Simulation summary

Pb5C2Ge3 (R3m), at 4 GPa | HSE12s | density of states within about 0.2 eV of the Fermi energy 0.151 states/eV per atom
MoSi2-type Ti<sub>2</sub>Pd (I4/mmm), ε = -2.25% along [100], all other strain components zero | r²SCAN+SOC | density of states within about 0.2 eV of the Fermi energy 0.588 states/eV per atom | Fermi velocity averaged over the Fermi surface 4.390 10⁵ m/s | strain energy per atom 6.452 meV atom⁻¹ | applied uniaxial stress (σ > 0 for tension) -5.853 GPa
MoPt3 (Pmmn), -0.8% biaxial strain in the (100) plane | GGA-PBEsol | density of states within about 0.2 eV of the Fermi energy 0.694 states/eV per atom | strain energy per atom 3.349 meV atom⁻¹ | direction-averaged in-plane stress σ<sub>ip</sub> (positive for tension) -4.640 GPa
Ni4W (I4/m) | GGA-PBEsol | density of states within about 0.2 eV of the Fermi energy 0.927 states/eV per atom
ZrAuAg2 (I-4m2) | HSE12s | density of states within about 0.2 eV of the Fermi energy 0.537 states/eV per atom | Fermi velocity averaged over the Fermi surface 4.877 10⁵ m/s
Ag2ZnGeSeTe3 (Cm), on the lattice of Ag2CdGeSeTe3 | GGA-PBEsol | density of states within about 0.2 eV of the Fermi energy 0.149 states/eV per atom
AgNi5 (Pmmm), on the lattice of AgCu5 | HSEsol | density of states within about 0.2 eV of the Fermi energy 0.298 states/eV per atom | spin polarisation near the Fermi level -24.95 % | maximum local spin moment 0.940 μB
ZrNbSn2Sb2 (P4mm), on the lattice of ZrNbGe2Sb2 | HSE | density of states within about 0.2 eV of the Fermi energy 0.228 states/eV per atom
Hf-Nb-Mo compound HfNbMo<sub>2</sub> (Fm-3m) | r²SCAN | density of states within about 0.2 eV of the Fermi energy 1.120 states/eV per atom | Fermi velocity averaged over the Fermi surface 5.441 10⁵ m/s | direction-averaged Drude plasma frequency 8.063 eV | direction-averaged ρλ 5.159 10⁻¹⁶ Ω m²
barium titanium manganese selenide Ba<sub>2</sub>TiMnSe<sub>6</sub> (P-3m1) | SCAN (remark: not the ground state) | density of states within about 0.2 eV of the Fermi energy 0.215 states/eV per atom | spin polarisation near the Fermi level 43.18 % | maximum local spin moment 3.264 μB
Sc-Fe-Ir compound Sc<sub>2</sub>Fe<sub>3</sub>Ir (R-3m) | mBEEF | density of states within about 0.2 eV of the Fermi energy 0.531 states/eV per atom | spin polarisation near the Fermi level -9.31 % | maximum local spin moment 2.479 μB
Ag-Ga-Al compound AgGaAl<sub>5</sub> (P4/mmm) | GGA-PBEsol (remark: doubtful) | density of states within about 0.2 eV of the Fermi energy 0.383 states/eV per atom
LaRh<sub>2</sub>Si<sub>2</sub>C (I4/mmm), keeping the LaRh<sub>2</sub>Si<sub>2</sub>N lattice | GGA-PBEsol | density of states within about 0.2 eV of the Fermi energy 0.429 states/eV per atom
Rh2CdHg3 (Cmmm) | HISS+SOC | density of states within about 0.2 eV of the Fermi energy 0.237 states/eV per atom
Si4C3Ge (P-43m), +3% biaxial strain in the (001) plane | GGA-PBEsol (remark: doubtful: the k-mesh, or the interpolation on it, may be too coarse) | density of states within about 0.2 eV of the Fermi energy 0.136 states/eV per atom
SnCd3SSe3 (R3m), at 0.5 GPa | rev-vdW-DF2 | density of states within about 0.2 eV of the Fermi energy 0.123 states/eV per atom
ordered Na<sub>0.5</sub>Rb<sub>0.5</sub>Au (P4/mmm) | DFT-LDA | density of states within about 0.2 eV of the Fermi energy 0.136 states/eV per atom
Zr3CN2 (P-3m1), on the lattice of Ti3CN2 | mBEEF | density of states within about 0.2 eV of the Fermi energy 0.239 states/eV per atom
AlB2-type MgB<sub>2</sub> (P6/mmm), uniaxial [11-20] strain of -1.5% | r²SCAN | density of states within about 0.2 eV of the Fermi energy 0.215 states/eV per atom | Fermi velocity averaged over the Fermi surface 8.793 10⁵ m/s | strain energy per atom 2.896 meV atom⁻¹ | applied uniaxial stress (σ > 0 for tension) -6.594 GPa
Ni-Cu compound NiCu (Pm-3m) | SCAN | density of states within about 0.2 eV of the Fermi energy 1.313 states/eV per atom | Fermi velocity averaged over the Fermi surface 2.154 10⁵ m/s | spin polarisation near the Fermi level -66.06 % | maximum local spin moment 0.228 μB
MoTi3CN (Amm2) | GGA-PBEsol | density of states within about 0.2 eV of the Fermi energy 0.558 states/eV per atom
Cu-In-Sn compound CuInSn (P4/nmm) | r²SCAN+D3(BJ)-ATM | density of states within about 0.2 eV of the Fermi energy 0.380 states/eV per atom
ordered SbP<sub>0.5</sub>As<sub>1.5</sub>Al (R3m) | r²SCAN+D3(BJ)+SOC | density of states within about 0.2 eV of the Fermi energy 0.344 states/eV per atom
Nb-Cr-Mn compound Nb<sub>2</sub>CrMn (Fm-3m) | DFT-LDA | density of states within about 0.2 eV of the Fermi energy 0.797 states/eV per atom | Fermi velocity averaged over the Fermi surface 4.029 10⁵ m/s
Ti-Ni-Ga compound TiNi<sub>2</sub>Ga (P4/mmm) | HISS | density of states within about 0.2 eV of the Fermi energy 0.446 states/eV per atom | Fermi velocity averaged over the Fermi surface 4.125 10⁵ m/s
Zr-Ru-Au-Zn compound ZrRuAuZn (Pmmm), keeping the ZrRuRhZn lattice | SG4 | density of states within about 0.2 eV of the Fermi energy 0.728 states/eV per atom | Fermi velocity averaged over the Fermi surface 3.335 10⁵ m/s
Mo<sub>2</sub>Si<sub>3</sub>C<sub>5</sub> (R3m), uniaxial [0001] strain of -0.5% | HISS | density of states within about 0.2 eV of the Fermi energy 0.212 states/eV per atom | strain energy per atom 0.411 meV atom⁻¹ | applied uniaxial stress (σ > 0 for tension) -2.334 GPa
magnesium aluminum nitride Mg<sub>6</sub>Al<sub>2</sub>N (Fm-3m) | MS0 | density of states within about 0.2 eV of the Fermi energy 0.435 states/eV per atom
Hf-Pt-Al compound HfPtAl (P6<sub>3</sub>/mmc), keeping the TiPtAl lattice | r²SCAN | density of states within about 0.2 eV of the Fermi energy 0.447 states/eV per atom
Ir-Cu compound IrCu<sub>8</sub> (I4/mmm), uniaxial [110] strain of +0.75% | r²SCAN | density of states within about 0.2 eV of the Fermi energy 0.434 states/eV per atom | strain energy per atom 0.192 meV atom⁻¹ | applied uniaxial stress (σ > 0 for tension) 0.598 GPa
Au-Pd-In compound AuPd<sub>3</sub>In<sub>2</sub> (Amm2) | HSE | density of states within about 0.2 eV of the Fermi energy 0.228 states/eV per atom
copper hafnium nitride CuHfN<sub>2</sub> (I4<sub>1</sub>/amd) | HSE | density of states within about 0.2 eV of the Fermi energy 0.229 states/eV per atom